Calculated properties

Crystal; Space group; Case; Theory; Remark; Result
Ga2LaPdSi(100) surface; Imm2, #44; 12.5 Å thick film; r²SCAN+SOC; -; near-Fermi-level density of states (DOS, window half-width ≈ 0.2 eV) 0.368 states/eV per atom
AlH6LiRb2(110) surface; Fm-3m, #225; 11.3 Å thick film; HISS; -; electron affinity χ 1.6 eV
HfCoPdIn; F-43m; -; BLYP; doubtful: the average over energy may be far from the value at the Fermi level itself, and can even change the other way; spin polarisation of the electronic states near the Fermi level -9.47 %
CoSnTi; P63/mmc, #194; -; DFT-LDA; -; near-Fermi-level density of states (DOS, window half-width ≈ 0.4 eV) 0.938 states/eV per atom
Co2MnNi12; C2/m, #12; -; vdW-DF2; -; "near-Fermi-level density of states (DOS, window half-width ≈ 0.4 eV) 1.545 states/eV per atom; spin polarisation of the electronic states near the Fermi level -50.88 %; largest on-site spin moment 3.059 Bohr magnetons; mixing energy relative to CoNi4 and MnNi4 in the R-3m structure -10.85 meV per atom"
discandium carbide; P-3m1, #164; Si_C center, 1 out of 9; DFT-LDA; -; near-Fermi-level density of states (DOS, window half-width ≈ 0.4 eV) 0.900 states/eV per atom
delafossite CuGaO2; R-3m; Nb substituting for Ga, 25% Nb; GGA-PBEsol; -; "lattice parameter a 3.068 Å; c 17.00 Å; doped-site bond distance d_avg, averaged over the 6 nearest neighbours 2.094 Å; change in average atomic volume 6.001 %"
Ag3Ga2Sc2; C2/m, #12; -; HSE03; -; near-Fermi-level density of states (DOS, window half-width ≈ 0.4 eV) 0.465 states/eV per atom
Nb5Ta2; C2/m, #12; -; GGA-PBEsol; -; near-Fermi-level density of states (DOS, window half-width ≈ 0.4 eV) 1.344 states/eV per atom
Cu2Te; Cmcm; sheet, 2 layers; r²SCAN+D3(BJ); -; "average nearest-neighbour interatomic distance 2.531 Å; z_max − z_min of the atomic positions 13.55 Å; mean interlayer d-spacing 8.095 Å"
RuV; -; (110) slab, approx. thickness 8 Å, Cu instead of the outermost Ru; GGA-PBEsol; -; "average nearest-neighbour interatomic distance 2.535 Å; z_max − z_min of the atomic positions 6.395 Å; nearest-neighbour distance from a substitution site to the rest of the slab 2.522 Å"
ordered In0.5Al0.5As; P3m1, #156; Si_Al center, 1 out of 9; PET-OMAD-S+D3(BJ) (machine-learned potential); -; ΔE_sub 1.1 eV
Fe3Mn3Ni4; P4/mmm, #123; -; HISS; -; calculated E_gap 0.0 eV
indium(I) sulfide; R-3m, #166; Cd_In center (3-fold site), 1 out of 16; MS0; doubtful: it includes the strain energy of another functional's geometry; ΔE_sub -0.2 eV
Ge2La2Pd; C2/m, #12; H_i⁰ center, 30-atom supercell; GGA-PBEsol; -; near-Fermi-level density of states (DOS, window half-width ≈ 0.4 eV) 0.601 states/eV per atom
TaW7; Pm-3, #200; Hf_Ta center, 1 out of 8; AM05; doubtful; near-Fermi-level density of states (DOS, window half-width ≈ 0.4 eV) 0.524 states/eV per atom
As2GaIn2Sb; Pmm2, #25; Sn_As center (site 3 of 4), 1 out of 8; SG4; -; calculated electronic gap between occupied and empty levels 0.000 eV
2H-niobium diselenide; -; Cr_Nb center, 1 out of 8; GGA-PBEsol; doubtful: it includes the strain energy of another functional's geometry; ΔE_sub 1.7 eV
NaS2Tb(11-20) surface; R-3m, #166; 7.9 Å thick film; HSE; -; electron affinity χ 2.2 eV
Ti6Ta2Mo; P-3; (0001) surface, 11.2 Å film; GGA-PBEsol; doubtful: the cells may differ in a second way, such as a distortion that only some of them made, so their differences needn't come from the stated change; near-Fermi-level density of states (DOS, window half-width ≈ 0.2 eV) 1.610 states/eV per atom
Ni2Y3Zn(101) surface; P4/mmm, #123; 6.5 Å thick film; HISS; -; calculated E_gap 0.0 eV
cerium disulfide(100) surface; P4/nmm, #129; 16.0 Å thick film; GGA-PBEsol; doubtful: the gap is so narrow that the bands may be crossed or inverted; calculated E_gap 0.1 eV
HgZn3S3Se; Cm; -; MACE-MPA-0+D3(BJ) (machine-learned potential); -; average volume per atom 22 Å³/atom
kyanite (Al2O5Si); P-1, #2; In_Si center (site 1 of 2), 1 out of 4; rSCAN; -; "total spin magnetic moment of the cell 1 Bohr magnetons; largest on-site spin moment 0.413 Bohr magnetons"